Calculated properties

SrHfNi2Ga2 (Imm2), at 0.5 GPa / AM05 / density of states within about 0.2 eV of the Fermi level 0.685 states/eV per atom